Simulation summary

crystal & system & functional & remark & E$_{vac}$(P+ face) − E$_{vac}$(P− face) [eV] \\
\hline
freestanding (001)-oriented HfO$_2$ thin film 6 cation layers thick, cut from the ferroelectric orthorhombic Pca2_1 phase & polar axis c, in-plane lattice relaxed, with areas as cut, with 1 × (OH⁻ added on the positive face and H⁺ added on the negative face) per 26 Å² cell & r2SCAN on r2SCAN+rVV10 geometries & not checked against measurements; sensitive to the arrangement of H & 0.11 \\